First-principles data

compound	system	method	remark	Ir-C internuclear distance [Å]	shortest central atom–ligand distance d(Ir–Cl) [Å]	maximum Ir–Cl distance (central atom to ligand) [Å]	min ∠C-Ir-Cl [degrees]	maximum bond angle θ(C-Ir-Cl) [degrees]	smallest Cl–Ir–Cl bond angle [degrees]
gaseous IrMeCl3⁻	singlet, anion of: trichloro(methyl)iridium	ωB97X-D3(BJ)	a ground state's spin is unsure	1.996	2.232	2.328	92	106	95